Formula & Symmetry & System & Method & ε⊥ (normal to the (110) plane) [%] \\
\hline
Sc5In4Ge & P4/mmm & +1.5% equibiaxial strain in (110) & r²SCAN & -1.287 \\
HfMn2As2 & I4/mmm & +1% equibiaxial strain in (110) & r²SCAN & -1.164 \\